We ran r2SCAN-D4//ωB97X-D3(BJ) on the gas-phase dissociative ionization e⁻ + LaH(OiPr)2 → LaH(OiPr) + OiPr⁺ (rearranged) + 2 e⁻ (remark: not checked against measurements) and found that its thermochemical threshold energy at 0 K is 10.29 eV.

When the formation of rearranged Co(OAc)2⁻ and neutral OAc by DEA to gaseous Co(OAc)3 is calculated with PBE0-D3(BJ)//ωB97X-D3(BJ) (remark: not checked against measurements), the thermochemical threshold energy at 0 K is 0.90 eV.

When the gas-phase ion-pair formation e⁻ + SiF(NMe2)3 → SiF(NMe2)2⁻ + NMe2⁺ (rearranged) + e⁻ is calculated with PBE0-D3(BJ)//ωB97X-D3(BJ) (remark: not checked against measurements), the thermochemical threshold energy at 0 K is 8.81 eV.

When the gas-phase electron-impact dissociative ionization HfCl4(C2H4) + e⁻ → C2H4⁺ + HfCl4 + 2e⁻ is calculated with CCSD(T)//ωB97X-D3(BJ) (remark: not checked against measurements), the thermochemical threshold energy at 0 K is 10.64 eV.

When the gas-phase dissociative ionization e⁻ + Ti(OMe)3(OSiMe3) → Ti(OMe)3 + OSiMe3⁺ (rearranged) + 2 e⁻ is calculated with ωB97M-V//ωB97X-D3(BJ) (remark: not checked against measurements), the thermochemical threshold energy at 0 K is 10.62 eV.

When the gas-phase dissociative ionization e⁻ + WF4(NH2) → WF4 + NH2⁺ + 2 e⁻ is calculated with CCSD(T)//ωB97X-D3(BJ) (remark: not checked against measurements), the thermochemical threshold energy at 0 K is 14.67 eV.

When the gas-phase dissociative ionization e⁻ + SiH(NMe2)3 → SiH(NMe2)2 + NMe2⁺ (rearranged) + 2 e⁻ is calculated with r2SCAN-D4//ωB97X-D3(BJ) (remark: not checked against measurements), the thermochemical threshold energy at 0 K is 9.73 eV.

When the gas-phase dissociative electron attachment e⁻ + Ge(hmds)(OH) → Ge(hmds)⁻ + OH (hmds: bis(trimethylsilyl)amido) is calculated with ωB97M-V//ωB97X-D3(BJ) (remark: not checked against measurements), the thermochemical threshold energy at 0 K is 3.59 eV.